Simulation summary

[RPBE] ordered Sb2Se1.5S1.5, 2D slab: E_vac − E_VBM = 5.20 eV
[GGA-PBE] orthorhombic ZnSiN2, (100) facet, slab thickness = 5.2 Å: E_vac − E_VBM = 5.65 eV